Simulation summary

With r²SCAN, we obtain for a Ga atom (bonded to 4 O; 3.71 Å from the defect) at an O vacancy holding one H (charge +1; as H on metal; the missing O was bonded to 3 Ga; nearest metals Ga at 1.9 Å, Ga at 2.1 Å, Ga at 2.1 Å, Ga at 3.0 Å and Ga at 3.2 Å) in amorphous Ga2O3 (remark: not checked against measurements; a learned potential made the glass; without the cell's charged background, about 0.2 eV higher per unit of positive charge; with the core hole its sign may differ) a Ga 1s BE shift (initial state only) vs. mean Ga BE of the defect-free film of -0.03 eV and an initial-state Ga 1s core-level binding energy shift relative to the same atom in the defect-free structure of 0.01 eV.
With harmonic transition-state theory on optB88-vdW//rev-vdW-DF2, we obtain for the reaction HfBr* + H* → Hf* + HBr* on Hf/N-terminated HfN(100) (remark: the same calculation in rev-vdW-DF2 missed its lab check on barriers; freeing the products takes more than this barrier; probably too high; only an estimate, as no saddle converged; a reactant or product has no intact minimum) a log10 of the forward rate constant in s⁻¹ at 200 °C, per site at unit coverages of -20.9, a log10 of the forward rate constant in s⁻¹ at 300 °C, per site at unit coverages of -14.7 and a log10 of the forward rate constant in s⁻¹ at 400 °C, per site at unit coverages of -10.3.
Calculations on the band of the Si-O stretch of OH bonded to Si (the lower in wavenumber of 2 such; 2 modes per cell) at the reacting site after the step O-H* + Mo(NMe2)4 → O-Mo(NMe2)3* + HNMe2 on alpha-cristobalite SiO2 (101) surface carrying 4.9 × 10¹⁴ single silanols/cm² (simulation cell of 1.6 nm²) with r2SCAN+rVV10 (remark: not checked against measurements; the product may have lower forms) yield an IR intensity per cell with the field normal to the surface of 57 km/mol.
With r2SCAN+rVV10, we obtain for wurtzite AlN with 16.7% Mg and 16.7% Hf on the cation sublattice ((0001) film, ε_xx = ε_yy = -1%, single SQS cell (Al32Mg8Hf8N48), lowest unconstrained switching pathway found, 48 f.u. switched) a V‡ per cation site of 23.08 Å3, a transition-state c/a ratio of 1.621 and a theoretical band-gap energy (at the transition state) of 2.65 eV.
With r2SCAN-D4/SMD//B3LYP-D4 with no outer waters, we obtain for the [VOF2(OH)(H2O)]⁻ + H2O + H⁺ + e⁻ ⇌ [VF2(OH)2(H2O)2]⁻ couple in water (remark: the same calculation in ωB97M-V/SMD missed its lab check; the method's mean absolute error on like measurements is 0.26 V) a standard reduction potential E° versus the standard hydrogen electrode of -0.44 V.
Calculations on a Zn atom (bonded to 4 O; 3.07 Å from the defect) at interstitial H (charge -1; as H on metal; nearest metals Zn at 1.7 Å, In at 2.2 Å, In at 2.4 Å, Zn at 3.1 Å and In at 3.1 Å) in amorphous oxide of In and Zn in the atomic ratio 5:1 with HSE06 on r2SCAN geometries (remark: such values missed their lab check; a learned potential made the glass; usually not the lowest form at this charge; includes a lasting rearrangement of the glass) yield a ⁶⁷Zn NMR quadrupolar coupling parameter C_Q of 28.2 MHz.
Calculations on a Zn_{Y} center in cubic Y2O3 (Ia-3, no. 206) (6-fold O-coordinated Y site, mean distance 2.28 Å, total magnetic moment 0 μB for q = -1 and 1 μB for q = -2) with HSE (remark: it has rearranged away from the named sites; one charge is never the lowest (negative U); such energies were too low in their lab check) yield a vertical optical ionization energy, electron to the conduction band, initial charge state -2 of 1.85 eV.
With r2SCAN+rVV10, we obtain for a shorted capacitor of tetragonal (P4mm) PbZr0.5Ti0.5O3 (001) between Cr(001) electrodes (16 cation planes thick, ending in (Zr,Ti)O2 below and PbO above, ordered alloy, bcc Cr strained to fit the film, abrupt single-domain model, polarized away from the top interface, planes counted from the interface that the polarization points away from) (remark: not checked against measurements) a layer-resolved out-of-plane cation–anion polar shift (cation layer 13) of 0.48 Å, a layer-resolved out-of-plane cation–anion polar shift (cation layer 14) of 0.34 Å, a layer-resolved out-of-plane cation–anion polar shift (cation layer 15) of 0.49 Å and a layer-resolved out-of-plane cation–anion polar shift (cation layer 16) of 0.23 Å.